C14 ScMn2 [P63/mmc] by LAK -> ΔEf -0.1 eV per atom